Q: What does DD-PBE0 on HSE06 geometries give for the (Cl_{O} + H_{i}) complex in monoclinic zirconium dioxide (charge +1, spin 1/2, on the O site with 3 Zr at a mean 2.09 Å, about C1 symmetry, nucleus: H with 1 O at 0.97 Å and 1 Zr at 2.39 Å, part of the defect, 2.7 Å from the atom with the most spin) (remark: this charge is never the stable one)?
A: The isotropic ¹H hyperfine coupling a is 3.05 MHz, the axial ¹H hyperfine coupling b (A∥ = a + 2b) is 2.91 MHz and the net spin on the atom (in its Voronoi cell) is 0.038 electrons.

Task: estimate the HSE06 result for the (O_{P} + H_{i}) complex in indium(III) phosphide (charge +1, spin 1/2, about C3v symmetry, nucleus: H with 1 O at 0.99 Å, part of the defect and with the most spin) (remark: this charge is never the stable one).
Answer: isotropic ¹H hyperfine coupling a -17.4 MHz, axial ¹H hyperfine coupling b (A∥ = a + 2b) 18.3 MHz, net spin on the atom (in its Voronoi cell) 0.255 electrons, net s spin on the atom (in its PAW sphere) -0.003 electrons and net p spin on the atom (in its PAW sphere) 0.013 electrons

Task: estimate the PBEsol on HSE06 geometries result for interstitial H next to interstitial H in cubic Y2O3 (Ia-3) (charge -1, spin 1/2, about C3 symmetry, nucleus: H with 4 Y at 2.31 Å and 6 O at 2.54 to 2.59 Å, part of the defect, 4.17 Å from the atom with the most spin) (remark: this charge is never the stable one).
Answer: isotropic ¹H hyperfine coupling a 0.71 MHz, axial ¹H hyperfine coupling b (A∥ = a + 2b) 0.80 MHz and net spin on the atom (in its Voronoi cell) 0.000 electrons

Q: What does DD-PBE0 on HSE06 geometries give for the (Al_{Ge} + H_{i}) complex in α-quartz germania (P3_121, #152) (charge +1, spin 1/2, about C1 symmetry, nucleus: H with 1 O at 0.99 Å, part of the defect, 3.78 Å from the atom with the most spin) (remark: HSE06, which gave the structure, may spread the hole too far)?
A: The isotropic ¹H hyperfine coupling a is -0.25 MHz, the axial ¹H hyperfine coupling b (A∥ = a + 2b) is 1.23 MHz and the net spin on the atom (in its Voronoi cell) is 0.000 electrons.

Q: What does HSE06 give for Y on Zr's site next to interstitial H in ZrSiO4 (I41/amd) (charge -1, spin 1/2, about C1 symmetry, nucleus: H with 1 O at 0.98 Å and 1 Zr at 2.55 Å, part of the defect, 2.55 Å from the atom with the most spin) (remark: this charge is never the stable one)?
A: The isotropic ¹H hyperfine coupling a is 6.77 MHz, the axial ¹H hyperfine coupling b (A∥ = a + 2b) is 4.67 MHz, the net spin on the atom (in its Voronoi cell) is 0.019 electrons, the net s spin on the atom (in its PAW sphere) is 0.001 electrons and the net p spin on the atom (in its PAW sphere) is 0.001 electrons.

Task: estimate the DD-PBE0 on HSE06 geometries result for the (Hf_{Al} + H_{i}) complex in aluminum nitride (charge -1, spin 1/2, about C1 symmetry, nucleus: H with 2 Al at 1.80 to 1.81 Å and 1 Hf at 1.86 Å, part of the defect, 1.86 Å from the atom with the most spin).
Answer: isotropic ¹H hyperfine coupling a -2.87 MHz, axial ¹H hyperfine coupling b (A∥ = a + 2b) 2.77 MHz and net spin on the atom (in its Voronoi cell) 0.004 electrons

Task: estimate the HSE06 result for the (Sc_{Hf} + H_{i}) complex in monoclinic hafnia (P2_1/c, #14) (charge +1, spin 1/2, about C1 symmetry, nucleus: H with 1 O at 0.98 Å and 1 Sc at 2.27 Å, part of the defect, 2.67 Å from the atom with the most spin).
Answer: isotropic ¹H hyperfine coupling a 0.26 MHz, axial ¹H hyperfine coupling b (A∥ = a + 2b) 3.03 MHz and net spin on the atom (in its Voronoi cell) -0.001 electrons

Q: What does DD-PBE0 on HSE06 geometries give for the (C_{B} + H_{i}) complex in hexagonal boron nitride (at the measured lattice, charge +1, spin 1/2, about C3v symmetry, nucleus: H with 1 C at 1.20 Å, part of the defect and with the most spin) (remark: this charge is never the stable one)?
A: The isotropic ¹H hyperfine coupling a is 480 MHz, the axial ¹H hyperfine coupling b (A∥ = a + 2b) is 16.6 MHz and the net spin on the atom (in its Voronoi cell) is 0.176 electrons.